First-principles data

Formula	Symmetry	Case	Theory	Remark	γ_surf [J/m^2]	experiment
Na23AuSi12O36	P1	(2-10) surface	r2SCAN meta-GGA	-	0.5	-
tetragonal Ta	P42/mnm	(301) surface	r2SCAN meta-GGA	-	2.9	Ta (bcc, Im-3m): mean surface energy = 2.9 J/m² (value for 0 K)
AcTaO4	Pnma	(001) surface	r²SCAN+rVV10	-	0.8	-
Bi12Se19	P21/m	(001) surface	r²SCAN+rVV10	-	0.1	-
Ga27As25N2	P1	(101) surface	r2SCAN meta-GGA	may be polar	0.8	-
Y4Pt9Al24	Amm2	(010) surface	r2SCAN meta-GGA	-	1.6	-
Ba2Cu3Ag14	R-3m	(12-32) surface	r2SCAN meta-GGA	-	0.9	-
Tl4TiO4	I-4	(110) surface	r²SCAN+rVV10	-	0.3	-
SbSe	R-3m	(0001) surface	r²SCAN+D4	-	0.2	-
Hf2NbSi2	P4/mbm	(100) surface	r2SCAN meta-GGA	-	2.6	-
Na3LiMo6Se8	P-1	(001) surface	r2SCAN meta-GGA	-	0.4	-
Er2NiRhSb2	P-4m2	(113) surface, ISPIN = 1	r²SCAN+rVV10	-	1.5	-
BaZr5P6	P-3m1	(0001) surface	r2SCAN meta-GGA	-	1.0	-
NbS2Cl2	C2/m	(11-2) surface	r²SCAN+D4	-	0.2	-
NiCuBi6	Pmn21	(021) surface, no spin	r2SCAN meta-GGA	-	0.2	-
(NH4)6Tl3Mg8RuF27	P1	(110) surface	r2SCAN meta-GGA	perhaps lowered by a distortion	0.7	-
Os2SnSi3	C2221	(101) surface	r2SCAN meta-GGA	-	1.3	-
pyrite-type OsS2	-	(210) surface	r2SCAN meta-GGA	-	1.8	-
SrZn12	Fm-3c	(221) surface	r2SCAN meta-GGA	-	1.1	-
Zr3Pb2C2	R-3m	(0001) surface	r2SCAN meta-GGA	-	0.2	-
YB3O6	P21/c	(010) surface	r²SCAN+rVV10	-	0.8	-
orthorhombic YNiO3 perovskite	-	(11-2) surface	r2SCAN meta-GGA	-	1.5	-
Cu3O2(O2)	P21/c	(21-1) surface	r²SCAN+U+rVV10	-	1.0	-
K3Sr2Ca2Bi3F20	Cmmm	(151) surface	r2SCAN meta-GGA	-	0.3	-
TaInAl2	I4/mmm	(110) surface	r2SCAN meta-GGA	-	1.4	-
Nb2Mo2O11	Pmn21	(010) surface	r2SCAN meta-GGA	-	0.5	-
Ru2ZnSn	P63/mmc	(21-30) surface	r²SCAN+rVV10	-	1.8	-
Rb2PtSe2	Immm	(130) surface	r²SCAN+rVV10	-	0.5	-
InAlCl4	P21/c	(10-2) surface	r2SCAN meta-GGA	-	0.1	-
As15Te2S16Br15	P1	(100) surface	r²SCAN+rVV10	may be polar	0.2	-
Sc8Ag4Ga3Sn	P4/mmm	(110) surface	r2SCAN meta-GGA	-	1.2	-
Zn3Re4Si5O6N10	Pm	(10-1) surface	DFT (PBEsol)	may be polar	2.0	-